Calculated properties

When the reaction MeOH → OMe* + H* (dissociative adsorption) on adsorbate-free InAs(110) (surface supercell of 1.57 nm²) is calculated with HSE06-D3(BJ)//r2SCAN+rVV10 (remark: r2SCAN+rVV10 missed its lab check on barriers), the E_a from the adsorbed state is 1.68 eV, the E_TS relative to separated reactants is 0.81 eV and the barrier for the reverse reaction is 0.52 eV.
We ran HSE06-D3//r2SCAN+rVV10 on SiH(NMe2)3 adsorbed on Si0.5Ge0.5(100)-(2×1), with one Cl on each dimer atom (0.82 intact molecules per nm²) (remark: not checked against measurements; the gap nearly closes, so it's sensitive to the cell and method; one random arrangement of the alloy) and found that its E_slab+ads − E_slab − E_ads,free is -0.54 eV.
When V_O near the Si2N2O/Si(001) interface (distance to interface 1 = 0.3 Å, in a-Si2N2O, Si coordination number 2) is calculated with HSE06 (remark: one site in one model; a metastable level; the carrier is trapped on other atoms nearby; not converged with the cell's size; this method missed its lab check; includes rebonding), the 1D configuration coordinate offset ΔQ, charge states +2/+1 is 4.6 amu^½ Å.
We ran PBEsol on the band of the Si-O stretch of OH bonded to Si (mixed with the bend of OH bonded to Si; motion of the slab's own bonds; 5 modes per cell) at the reacting site before the step O-H* + Ru(EtCp)(dmpd) → O-Ru(dmpd)* + EtCpH (dmpd = 2,4-dimethylpentadienyl) on hydroxylated α-cristobalite SiO2(101) (single silanols, 4.9 OH/nm²) (simulation cell of 1.6 nm²) (remark: not checked against measurements) and found that its I_IR per cell (E ⊥ surface) is 300 km/mol.
When an O atom (of a hydroxyl; neighbours Ga at 1.87 Å (which has 4 O), Ga at 2.20 Å (5 O), Ga at 2.31 Å (5 O); H at 1.008 Å; 1.01 Å from the defect) at interstitial H (charge +1; as a hydroxyl; nearest metals Ga at 2.2 Å, Ga at 2.4 Å, Ga at 2.7 Å, Ga at 2.7 Å and Ga at 2.8 Å) in amorphous indium gallium oxide with an atomic In:Ga ratio of 1:2 (spectrum broadened by 1 eV, photon energies calibrated using the experimental ZnO peak) is calculated with r2SCAN with half a core hole (remark: such values missed their lab check; a learned potential made the glass; includes a lasting rearrangement of the glass), the O K-edge XANES onset energy at σ = 0.25 Mb is 534.36 eV, the spectral centroid E_c of the oxygen K-edge absorption in the range 528 to 548 eV is 540.42 eV, the location of the 1st of 3 maxima in the O K-edge absorption cross-section is 536.1 eV, the energy position of oxygen K-edge XANES peak 2 of 3 is 539.4 eV and the position of the 3rd of 3 oxygen K-edge X-ray absorption peaks is 547.2 eV.
When interstitial O near the interface of Al2O3 on cation-terminated In0.5Ga0.5As(001) (6.0 Å into the In0.5Ga0.5As from interface 2, the lower cation-terminated (001) face of In0.5Ga0.5As against Al2O3, bonded to 1 As + 1 Ga + 1 In at charge +2, bonded to 2 Ga + 2 In at charge -2) is calculated with r²SCAN (remark: one site in one model; one charge is only metastable; its depth differs with its charge; the same calculation in HSE06 missed its lab check), the ε(+2/+1) − E_VBM, In0.5Ga0.5As is -0.09 eV, the ε(+2/0) − E_VBM, In0.5Ga0.5As is -0.19 eV, the ε(+1/0) − E_VBM, In0.5Ga0.5As is -0.30 eV and the ε(0/-2) − E_VBM, In0.5Ga0.5As is 0.76 eV.
When an isolated [100] wire in vacuum, 0.47 nm in diameter, of Al2 Pt1 (space group Fm-3m, No. 225) (wire stoichiometry Al4Pt2, 6 atoms in the 1D unit cell, temperature 300 K, axial current flow) is calculated with r²SCAN (remark: not checked against measurements), the ballistic Landauer conductance at μ − E_F = -0.2 eV is 1.02 G₀, the ballistic Landauer conductance at μ − E_F = -0.1 eV is 1.43 G₀, the ballistic Landauer conductance at μ − E_F = +0.1 eV is 1.61 G₀ and the ballistic Landauer conductance at μ − E_F = +0.2 eV is 1.03 G₀.
When [CeF3(OH)(H2O)3]⁻(aq) (capped octahedral, doublet) is calculated with B3LYP-D4/C-PCM with 12 explicit outer waters, the average cerium–fluorine bond length is 2.316 Å, the mean Ce–O(hydroxo) distance is 2.460 Å, the mean Ce–O(H2O) bond length is 2.693 Å, the hydrogen-bond number N_HB (donor: solute, acceptor: outer waters) is 6 and the no. of H-bonds accepted from outer H₂O is 7.